Within DFT (r2SCAN), ZnGa2SnN4 [I-42m] is found to have a net moment of 0.00 μB/atom.

TaMnAl5Si [P4/mmm] was studied in DFT (r2SCAN), where its net moment equals 0.27 μB/atom.

Within optB88-vdW, Bi16Se3 [R-3m] is found to have a net moment of 0.00 μB/atom.

SrAlSbO [P63mc] was studied in r²SCAN+rVV10, where its net moment equals 0.00 μB/atom.

ScAl3O6 [Pna21] was studied in PBE0, where its net moment equals 0.00 μB/atom.

Within r²SCAN+rVV10, NaCa3AlAs2Se2 [P2/m] is found to have a net moment of 0.00 μB/atom.

Within DFT (r2SCAN), La4Cu2Te3 [Cmc21] is found to have a net moment of 0.00 μB/atom.

Within DFT (r2SCAN), Sr3AlHfTaO9 [P3c1] is found to have a net moment of 0.00 μB/atom.

Na2Cd2S3 [R-3m] was studied in HSE06+D3, where its net moment equals 0.00 μB/atom.

Within hybrid DFT (HSE06), Ba8Hf3Nb4O24 [Pm-3m] is found to have a net moment of 0.00 μB/atom.

Be15In2Ge15N32 [P1] was studied in DFT-PBEsol, where its net moment equals 0.00 μB/atom.

WMoC [P21/c] was studied in DFT (r2SCAN), where its net moment equals 0.00 μB/atom.

Within DFT (r2SCAN), ScNi [Pm-3m] is found to have a net moment of 0.00 μB/atom.

MgMnN2 [I-42d] was studied in DFT (r2SCAN), where its net moment equals 0.00 μB/atom.

Ti4GaGe3Sb3Te [P4/nmm] was studied in DFT (r2SCAN), where its net moment equals 0.00 μB/atom.

ZnAl2P2S [Cmc21] was studied in HSEsol, where its net moment equals 0.00 μB/atom.

Within DFT (r2SCAN), YHf7S12 [C2/m] is found to have a net moment of 0.00 μB/atom.

CoPO4 [Cmcm] was studied in DFT (r2SCAN), where its net moment equals 0.00 μB/atom.

Within DFT (r2SCAN), Na8Si7O18 [R-3m] is found to have a net moment of 0.00 μB/atom.

Within DFT (r2SCAN), Li4NiSn4O12 [C2/m] is found to have a net moment of 0.00 μB/atom.

Within DFT (r2SCAN), CuIr15O36 [P2/m] is found to have a net moment of 0.08 μB/atom.

CoNb4S9 [Cm] was studied in r²SCAN+rVV10, where its net moment equals 0.00 μB/atom.

Within r²SCAN+rVV10, PbSb2(PO4)2(P2O7)2 [R-3] is found to have a net moment of 0.00 μB/atom.

ThOs2P2 [C2/c] was studied in DFT (r2SCAN), where its net moment equals 0.00 μB/atom.